DFT results

free-standing θ-Al₂O₃(001) slab (C2/m) with 6 cation layers, 3 H₂O adsorbed per side per 34 Å², (2×1) surface unit cell, indices of the 11.8 × 2.9 × 5.6 Å bulk cell by r2SCAN+rVV10 (remark: not checked against measurements; some molecules are loosely bound and turn easily; sensitive to the arrangement of H) -> mean cation Bader charge Q_B in cation layer 1 from the higher-vacuum-level side 2.50 e, mean cation Bader charge Q_B in cation layer 2 from the higher-vacuum-level side 2.50 e, mean cation Bader charge Q_B in cation layer 3 from the higher-vacuum-level side 2.50 e, mean cation Bader charge Q_B in cation layer 4 from the higher-vacuum-level side 2.50 e, mean cation Bader charge Q_B in cation layer 5 from the higher-vacuum-level side 2.50 e, mean cation Bader charge Q_B in cation layer 6 from the higher-vacuum-level side 2.50 e